Simulation summary

Al3TiHfC4 (space group P-6m2); PET-OMat-S (machine-learned potential); second-order elastic constant C44 153.8 GPa
InScY6N8 (space group R-3m); PET-OMat-S (machine-learned potential); second-order elastic constant C44 95.64 GPa; ν_H 0.230; speed of sound (longitudinal, polycrystalline) 7.091 km s⁻¹; transverse sound velocity v_t of the polycrystalline aggregate 4.199 km s⁻¹; Debye temperature from elastic wave velocities 573.1 K
Hg3Cd3Se2Te4 (space group P3m1); PET-MAD-S 1.6 (machine-learned potential); second-order elastic constant C44 11.15 GPa
Y2ScAlN4 (space group R3m); MACE-MPA-0 (machine-learned potential); second-order elastic constant C44 110.1 GPa; ν_H 0.261; speed of sound (longitudinal, polycrystalline) 7.958 km s⁻¹; transverse sound velocity v_t of the polycrystalline aggregate 4.524 km s⁻¹; Debye temperature from elastic wave velocities 647.3 K
Cu3Au-type PtNi3; DFT (PBEsol); second-order elastic constant C44 142.3 GPa; highest spin moment of any atom 0.679 μ_B
In4PAsSb2 (space group R3m); SevenNet-0 (machine-learned potential); second-order elastic constant C44 11.33 GPa; ν_H 0.356; Vickers hardness (empirical model) 1.870 GPa; speed of sound (longitudinal, polycrystalline) 3.261 km s⁻¹; transverse sound velocity v_t of the polycrystalline aggregate 1.541 km s⁻¹; Debye temperature from elastic wave velocities 162.3 K
AlCoAgTi (space group P4mm); MACE-MPA-0 (machine-learned potential); second-order elastic constant C44 68.29 GPa; ν_H 0.311; speed of sound (longitudinal, polycrystalline) 5.326 km s⁻¹; transverse sound velocity v_t of the polycrystalline aggregate 2.787 km s⁻¹; Debye temperature from elastic wave velocities 379.5 K
ordered InP0.6As0.4 (space group R3m); DFT (PBE) (remark: doubtful); second-order elastic constant C44 24.81 GPa; ν_H 0.286; Vickers hardness (empirical model) 4.102 GPa; speed of sound (longitudinal, polycrystalline) 4.301 km s⁻¹; transverse sound velocity v_t of the polycrystalline aggregate 2.355 km s⁻¹; Debye temperature from elastic wave velocities 258.4 K
ZnGeHf2P4 (space group I-4); PET-MAD-S 1.6 (machine-learned potential); second-order elastic constant C44 13.79 GPa
CuAu-ordered In0.5Ga0.5P; PET-OMAD-S (machine-learned potential); second-order elastic constant C44 44.86 GPa; ν_H 0.291; Vickers hardness (empirical model) 5.183 GPa; speed of sound (longitudinal, polycrystalline) 5.080 km s⁻¹; transverse sound velocity v_t of the polycrystalline aggregate 2.758 km s⁻¹; Debye temperature from elastic wave velocities 323.7 K
Ta5C2N3 (space group R-3m); PET-OMat-S (machine-learned potential); second-order elastic constant C44 117.2 GPa
Al2NP (space group R3m); DFT-LDA; second-order elastic constant C44 54.13 GPa; ν_H 0.280; Vickers hardness (empirical model) 9.041 GPa; speed of sound (longitudinal, polycrystalline) 8.338 km s⁻¹; transverse sound velocity v_t of the polycrystalline aggregate 4.612 km s⁻¹; Debye temperature from elastic wave velocities 626.0 K
TiCr2Ta2C5 (space group I4/mmm); SevenNet-l3i5 (machine-learned potential); second-order elastic constant C44 99.39 GPa; ν_H 0.264; speed of sound (longitudinal, polycrystalline) 7.018 km s⁻¹; transverse sound velocity v_t of the polycrystalline aggregate 3.973 km s⁻¹; Debye temperature from elastic wave velocities 607.5 K
NiNbSi (space group F-43m); DFT (r2SCAN); second-order elastic constant C44 83.32 GPa; ν_H 0.317; speed of sound (longitudinal, polycrystalline) 6.652 km s⁻¹; transverse sound velocity v_t of the polycrystalline aggregate 3.441 km s⁻¹; Debye temperature from elastic wave velocities 465.5 K
ordered Si0.5Ge0.5 (space group P6_3mc), lattice parameters set to SiSn values; GFN1-xTB (tight binding); second-order elastic constant C44 24.31 GPa; ν_H 0.313; speed of sound (longitudinal, polycrystalline) 5.655 km s⁻¹; transverse sound velocity v_t of the polycrystalline aggregate 2.950 km s⁻¹; Debye temperature from elastic wave velocities 325.5 K
MnZn5O6 (space group P3m1); rigid-ion Morse (force field); second-order elastic constant C44 36.17 GPa; ν_H 0.385; speed of sound (longitudinal, polycrystalline) 5.742 km s⁻¹; transverse sound velocity v_t of the polycrystalline aggregate 2.480 km s⁻¹; Debye temperature from elastic wave velocities 364.6 K
SnAgHf (space group P-62m); PET-OMAD-S (machine-learned potential); second-order elastic constant C44 52.91 GPa; ν_H 0.383; speed of sound (longitudinal, polycrystalline) 3.623 km s⁻¹; transverse sound velocity v_t of the polycrystalline aggregate 1.579 km s⁻¹; Debye temperature from elastic wave velocities 195.2 K
SnHfSr2O6 (space group P4/m); MACE-MPA-0+D3(BJ) (machine-learned potential); second-order elastic constant C44 89.96 GPa; ν_H 0.246; speed of sound (longitudinal, polycrystalline) 6.290 km s⁻¹; transverse sound velocity v_t of the polycrystalline aggregate 3.653 km s⁻¹; Debye temperature from elastic wave velocities 506.1 K
Ti2SnPb3O9 (space group P4mm); MACE-MPA-0 (machine-learned potential); second-order elastic constant C44 24.14 GPa; ν_H 0.292; speed of sound (longitudinal, polycrystalline) 3.927 km s⁻¹; transverse sound velocity v_t of the polycrystalline aggregate 2.130 km s⁻¹; Debye temperature from elastic wave velocities 289.2 K
Mo2Nb (space group P-3m1); MACE-MPA-0 (machine-learned potential); second-order elastic constant C44 129.3 GPa; ν_H 0.351; speed of sound (longitudinal, polycrystalline) 6.500 km s⁻¹; transverse sound velocity v_t of the polycrystalline aggregate 3.117 km s⁻¹; Debye temperature from elastic wave velocities 410.2 K
LiScF4 (space group R-3m); SevenNet-0 (machine-learned potential); second-order elastic constant C44 34.71 GPa; ν_H 0.312; speed of sound (longitudinal, polycrystalline) 5.472 km s⁻¹; transverse sound velocity v_t of the polycrystalline aggregate 2.859 km s⁻¹; Debye temperature from elastic wave velocities 422.4 K
Ge3C (space group P-4m2); GFN1-xTB (tight binding); second-order elastic constant C44 49.98 GPa; ν_H 0.290; Vickers hardness (empirical model) 7.038 GPa; speed of sound (longitudinal, polycrystalline) 5.497 km s⁻¹; transverse sound velocity v_t of the polycrystalline aggregate 2.988 km s⁻¹; Debye temperature from elastic wave velocities 376.7 K
silicon(IV) sulfide (space group P3_221); MACE-MPA-0 (machine-learned potential); second-order elastic constant C44 27.80 GPa; ν_H 0.247; speed of sound (longitudinal, polycrystalline) 5.125 km s⁻¹; transverse sound velocity v_t of the polycrystalline aggregate 2.971 km s⁻¹; Debye temperature from elastic wave velocities 347.4 K
PtRu4 (space group P-3m1); PET-OMat-S (machine-learned potential); second-order elastic constant C44 63.20 GPa; ν_H 0.325; speed of sound (longitudinal, polycrystalline) 5.521 km s⁻¹; transverse sound velocity v_t of the polycrystalline aggregate 2.811 km s⁻¹; Debye temperature from elastic wave velocities 387.8 K
Al2TiBiO6 (space group R3); PET-OMat-S (machine-learned potential); second-order elastic constant C44 68.79 GPa; ν_H 0.293; speed of sound (longitudinal, polycrystalline) 6.456 km s⁻¹; transverse sound velocity v_t of the polycrystalline aggregate 3.494 km s⁻¹; Debye temperature from elastic wave velocities 528.2 K
HoOs2Ge2 (space group I4/mmm); MACE-MPA-0 (machine-learned potential); second-order elastic constant C44 49.19 GPa; ν_H 0.331; speed of sound (longitudinal, polycrystalline) 4.226 km s⁻¹; transverse sound velocity v_t of the polycrystalline aggregate 2.122 km s⁻¹; Debye temperature from elastic wave velocities 270.2 K
Al3Ga3Pd4La2 (space group P6/mmm); PET-OMat-S (machine-learned potential); second-order elastic constant C44 50.60 GPa
HgLu (space group Pm-3m), lattice parameters set to LuAu values; DFT (PBE); second-order elastic constant C44 57.68 GPa; ν_H 0.347; speed of sound (longitudinal, polycrystalline) 3.396 km s⁻¹; transverse sound velocity v_t of the polycrystalline aggregate 1.643 km s⁻¹; Debye temperature from elastic wave velocities 196.4 K
GaInAsP (space group R3m); PET-OMAD-S (machine-learned potential); second-order elastic constant C44 27.52 GPa; ν_H 0.292; Vickers hardness (empirical model) 4.590 GPa; speed of sound (longitudinal, polycrystalline) 4.545 km s⁻¹; transverse sound velocity v_t of the polycrystalline aggregate 2.464 km s⁻¹; Debye temperature from elastic wave velocities 283.5 K
fcc titanium; DFT (PBEsol); second-order elastic constant C44 58.44 GPa; ν_H 0.363; speed of sound (longitudinal, polycrystalline) 5.884 km s⁻¹; transverse sound velocity v_t of the polycrystalline aggregate 2.732 km s⁻¹; Debye temperature from elastic wave velocities 357.9 K; vs experiment: Ti (P63/mmc): Poisson's ratio 0.31 (polycrystal, 298 K, typical value, isotropic), Debye temperature 430 K (approximate); Ti (hcp, P63/mmc): longitudinal speed of sound 6021 m/s (polycrystal); Ti (phase not stated): transverse speed of sound 3125 m/s (polycrystal, 293 K, isotropic, unbounded solid)
B2 AuMg (space group Pm-3m); DFT-LDA; second-order elastic constant C44 63.03 GPa; ν_H 0.349; speed of sound (longitudinal, polycrystalline) 3.682 km s⁻¹; transverse sound velocity v_t of the polycrystalline aggregate 1.775 km s⁻¹; Debye temperature from elastic wave velocities 232.7 K
Ga4In3P7 (space group R3m); GFN1-xTB (tight binding); second-order elastic constant C44 29.11 GPa